Simulation summary

Within HSE06 with r2SCAN's spin-orbit shift, Mo0.75W0.25Te2 on MoTe2 is found to have a calculated lower sheet's gap of 1.37 eV and a calculated upper sheet's gap of 1.33 eV. a Mo0.75W0.25Te2/WSTe heterobilayer was studied in HSE06 with r2SCAN's spin-orbit shift, where its calculated lower sheet's gap equals 1.65 eV and its calculated upper sheet's gap equals 1.33 eV.